{"formula": "a-InGaZnO4 (low density, 4.75 g/cc)", "case": "O atom (neighbours Ga at 1.83 Å (which has 4 O), In at 2.14 Å (6 O), In at 2.14 Å (5 O)), pristine structure from quench run 2, 1 eV line broadening, absolute energy scale set by the measured peak of ZnO", "xc": "LAK with a full core hole on r²SCAN geometries", "remark": "not checked against measurements; a learned potential made the glass", "O K-edge XANES peak height (absolute cross section, peak 1 of 3) [Mb]": 1.02, "absolute height of the 2nd of 3 peaks in the oxygen K-edge absorption spectrum [Mb]": 0.73, "peak absorption cross section σ_peak at the oxygen K edge (3rd peak out of 3) [Mb]": 0.56}